PBEsol on HSE06 geometries gives substitutional W on the Ga site in InGaZnO₄ (IGZO) (P2/m, No. 10) (Ga and Zn ordered in rows, charge +1, spin 1, about Cs symmetry, nucleus: Zn with 4 O at 1.95 to 2.03 Å, 3.24 Å from the atom with the most spin, mean of 2 alike) (remark: the sign means little, as η is near 1) an eQV_zz/h (⁶⁷Zn) of 9.86 MHz.

HSE06 predicts that an N vacancy with added H near the interface of SiO₂ on the polar faces of GaN (5.9 Å deep in GaN, interface 2, N-face (0001̄) GaN/SiO₂) (remark: one site in one model) has a total spin moment in charge state +1 of 1 μB, a shortest interatomic distance from the H atom to a bonded neighbour, Ga, charge state +1 of 1.744 Å, an IAO partial charge on H (charge state +1) of -0.14 e and a max. Hirshfeld spin per atom (Ga, q = +1) of 0.24 μB.

optB88-vdW//rev-vdW-DF2 predicts that SiH2Cl2 adsorbed on Si-terminated CoSi2(111) precovered with 2.7 Me-amd per nm² (1.49 nm² cell, Me-amd: N,N'-dimethylacetamidinate) (remark: the same calculation in rev-vdW-DF2 missed its lab check on clean surfaces; the layer has a lower arrangement that the search missed; the clean surface's cell may differ in width) has a shift in adsorption energy vs. the clean surface (positive if weaker) of -0.58 eV.

r²SCAN predicts that a Ti atom (bonded to 5 N at 2.08 to 2.14 Å and 1 O at 2.09 Å; bonded to the added O; 2.1 Å into the electrode from the electrode's outer plane) at O on N's site (in the electrode's outer plane) in a stack of metal-insulator-metal stack of monoclinic (010) ZrO₂ with (001) TiN electrodes (remark: one small model of the interface; the stack has a lower, rebuilt form; the stack's own moments are left out) has a Bader charge on Ti in the ground state of 1.85 e.

HSE06 gives substitutional Ge on the La site in hexagonal lanthana (charge 0, spin 1/2, about C3v symmetry, nucleus: La with 7 O at 2.39 to 2.74 Å, 5.78 Å from the atom with the most spin, mean of 3 alike) (remark: this charge is never the stable one) a site spin magnetisation (Voronoi-cell integration) of 0.001 electrons.

harmonic transition-state theory on optB88-vdW//rev-vdW-DF2 predicts that the reaction Mo(PhEt)2* → Mo(PhEt)* + PhEt* on Mo(321) precovered with 5.4 CO per nm² (1.67 nm² cell, PhEt: ethylbenzene) (remark: the same calculation in rev-vdW-DF2 missed its lab check on clean surfaces' barriers; an adsorbate's ring lies on the surface, and has nearly left its metal; may be too fast, as any rise to the separated fragments isn't counted) has a log10 k_fwd (s⁻¹) at 200 °C of 8.7, a log10 k_fwd (s⁻¹) at 300 °C of 9.4 and a log10 k_fwd (s⁻¹) at 400 °C of 10.0.

HSE06 ΔSCF on r2SCAN+rVV10 geometries gives a surface O atom (bonded to H and Si, and to Zn of the adsorbate; 0.1 Å below the adsorbate-free surface's top heavy atom) beside reacted ZnEt2 (split into C2H5Zn (on Ge and O) and C2H5 (on Si)) on Si₀.₅Ge₀.₅(100) with every Si–Ge dimer saturated by OH (on Si) and H (on Ge), adjacent dimers in a row oppositely oriented (adsorption density 0.82 nm⁻²) (remark: its lab check passed, but had no case like this; one random arrangement of the alloy; other products may be lower) an O 1s BE (vs. E_vac of the adsorbate-free surface, one-point calibration to experiment) of 537.08 eV.

optB88-vdW on rev-vdW-DF2 geometries predicts that an ordered monolayer of the phosphonic acid C12H11O3P (R-PO(OH)2 → RPO3H* + ½ H2, R = biphenyl-4-yl) on unmodified gold (111) (grafting density 3.43 molecules/nm², 1 per simulation cell) (remark: not checked against measurements; noisy by about 0.05 eV; without the herringbone reconstruction) has a work function Φ of the uncoated substrate of 5.47 eV.

PBEsol on r2SCAN geometries gives amorphous Cu₅₀Zr₅₀ with one added Zn atom (initially placed in the largest voids and relaxed, averaged over sites) (remark: not checked against measurements; a learned potential made the glass; other atoms move most in some hops) a transition-state solution energy for the easiest hop, relative to bulk zinc of 0.69 eV.

r²SCAN gives a Ga dangling bond (backed by two As and one O) with an added Br near the Al₂O₃/cation-terminated In₀.₅Ga₀.₅As(001) interface (0.4 Å inside In₀.₅Ga₀.₅As from interface 1, the cation-terminated top In₀.₅Ga₀.₅As (001) surface capped by Al₂O₃) (remark: one site in one model; shallow levels aren't counted; a lower structure may be missing) a defect charge q stable over the whole In₀.₅Ga₀.₅As bandgap of 0.00 e.

PBEsol ΔSCF on HSE06 geometries predicts that an O atom (bonded to 1 O at 1.44 Å, 2 Hf at 2.25 to 2.37 Å and 1 La at 2.47 Å; bonded to the added La; 2.4 Å into the amorphous HfO2 from the interface) at an O vacancy with 2 La in place of 2 Hf beside it (charge +2; 1.5 Å into the amorphous HfO2 from the interface) in a stack of amorphous In₂O₃ with an amorphous HfO₂ overlayer (remark: atoms' shifts narrowly missed their lab check; one small model of the interface; includes a wider rearrangement of the stack; a final state kept from drawing electrons into an empty level) has an O 1s chemical shift relative to the same atom in the absence of the defect of 2.88 eV, an initial-state O 1s binding energy shift relative to the same atom in the defect-free structure of 2.80 eV and an O 1s ΔBE, final-state part (with defect minus without, same atom) of 0.08 eV.

DD-PBE0 on HSE06 geometries predicts that a complex of substitutional Hf on the In site and substitutional Zn on the In site in bixbyite indium(III) oxide (charge +1, spin 1/2, on the In site with 6 O at a mean 2.19 Å and the In site with 6 O at a mean 2.19 Å, about C1 symmetry, nucleus: In with 6 O at 2.12 to 2.34 Å, 4.77 Å from the atom with the most spin) (remark: a lower, rearranged state exists) has a CQ(¹¹⁵In) of -119 MHz and a site spin magnetisation (Voronoi-cell integration) of -0.002 electrons.

r²SCAN predicts that Sn at the Ir(111)/α-quartz SiO₂(0001) coincidence interface with O-terminated SiO₂ (substituting on the most compressed Ir site, one solute atom per 0.83 nm², matched at 13:4 surface cells, rotated by 13.9°, SiO₂ strained by -0.4% and -0.4%) (remark: not checked against measurements; an idealized interface, with no sites tried inside the SiO2; the partner has distorted) has an energy change on moving the solute from a substitutional site in bulk Ir to the segregation site of -1.36 eV.

HSE06-D3(BJ)//r2SCAN+rVV10 predicts that the reaction Ni(NH2)* + Cl* + NH3(g) → Ni(NH2)2* + HCl(g) at a top Ni atom (originally bonded to 5 Cl) on NiCl₂ (101̄4) (cell area 1.44 nm²) (remark: not checked against measurements) has a ligand uptake energy (negative = exothermic) of 0.88 eV.

rev-vdW-DF2 predicts that an ordered monolayer of the alkyne C8H6 (R-C≡CH → RCC* + ½ H2, R = phenyl) on unmodified rhodium (111) (grafting density 3.22 molecules/nm², 1 per simulation cell) (remark: this kind of calculation missed its lab check; such changes were mostly too negative) has a coating-induced work function change of -1.38 eV.

HSE06 gives a complex of substitutional Ti on the Hf site and interstitial H in ordered Hf₀.₅Zr₀.₅O₂ (Pc, No. 7) (polar orthorhombic phase, Hf and Zr in alternate (001) planes, charge -2, spin 1/2, about C1 symmetry, nucleus: O with 1 Hf at 2.02 Å, 1 Ti at 2.12 Å and 1 Zr at 2.13 Å, 2.12 Å from the atom with the most spin) a smallest-magnitude principal value of the ¹⁷O hyperfine tensor of -1.96 MHz, an oxygen-17 hyperfine interaction tensor eigenvalue with the middle absolute value of 3.96 MHz, a ¹⁷O HFC principal value Aii (greatest in magnitude) of 4.71 MHz and a core correction A1c to the ¹⁷O Fermi-contact hyperfine coupling of 0.52 MHz.

PBEsol ΔSCF on r2SCAN+rVV10 geometries predicts that a C atom (bonded to 3 H and N; one of 3 alike) of intact adsorbed NMe3 on Co(0001) (clean surface) (adsorption density 1.19 nm⁻²) (remark: its lab check passed, but had no case like this) has a BE(C 1s) relative to the Fermi edge with single-line experimental calibration of 285.50 eV.

HSE06 (relaxed in HSE06) gives H interstitial in amorphous In-Al-Zn-O (In:Al:Zn = 3:1:2) (154-atom cell, configuration 6) (remark: a learned potential made the glass; the activation energy is too high, to judge by measurements on In-Ga-Zn oxides) a migration energy for long-range transport measured from the global-minimum site, charge state +1 of 1.13 eV.

PBEsol on HSE06 geometries gives substitutional Nb on the Ga site in wurtzite gallium nitride (charge 0, spin 1, about C3v symmetry, nucleus: Nb with 4 N at 2.06 to 2.16 Å, part of the defect and with the most spin) (remark: transition-metal guests' couplings missed their lab check; much of the isotropic part may be the PAW potential's error; the PAW potential put a test molecule's isotropic part far off; the orbital term is left out, and may be large) an A_iso(⁹³Nb) of -86.8 MHz.

harmonic transition-state theory on r2SCAN+rVV10//rev-vdW-DF2 predicts that the reaction Ir(CH2CHCHCH2)(Cp)* → Ir(CH2CHCHCH2)* + (Cp)* on Ir(111) precovered with 7.4 O per nm² (A = 1.61 nm²) (remark: the same calculation in rev-vdW-DF2 missed its lab check on clean surfaces' barriers; any barrier to entering the layer is left out; DFT didn't follow the whole path; may be too fast, as any rise to the separated fragments isn't counted) has a log10 γ (reaction probability per gas-phase collision with the surface, no blocking by the layer, 300 °C) of -4.0.

DD-PBE0 on HSE06 geometries gives a complex of substitutional B on the Si site and an O vacancy in zircon-type hafnium silicate (charge +2, spin 1/2, about Cs symmetry, nucleus: Hf with 8 O at 2.10 to 2.26 Å, 4.15 Å from the atom with the most spin, mean of 2 alike) a site spin magnetisation (Voronoi-cell integration) of -0.001 electrons.

rev-vdW-DF2 gives the band of the bend of OH bonded to Si (the lower in wavenumber of 2 such; one mode per cell) at the reacting site after the step Hf-O-H* + InMe3 → Hf-O-InMe2* + CH4 (earlier: HfCl4 binds at O-H and loses Cl as HCl, then H2O replaces the grafted group's Cl with OH, releasing HCl (three times)) on α-cristobalite SiO2(101) with 4.9 single silanols per nm² (1.6 nm² cell) (remark: not checked against measurements; the product may have lower forms) an IR intensity per cell with the field normal to the surface of 68 km/mol.

optB88-vdW//rev-vdW-DF2 gives the surface reaction SiF₃_ads → SiF₂_ads + F_ads on tetragonal MoSi₂(110) terminated by both Mo and Si atoms (remark: the same calculation in rev-vdW-DF2 missed its lab check) an energy barrier for the surface reaction from the adsorbed initial state of 0.73 eV.

r2SCAN+rVV10 gives N-adsorbed NiAl(110) (θ = 4.3 N/nm², initially adsorbate-free surface) (cell area 0.92 nm²) (remark: a rebuilt layer, which a real surface needn't reach; from a provisional projection) a mean ICOHP of remaining nickel–aluminum back bonds after the modification at surface Ni attached to 1 added N of -1.40 eV.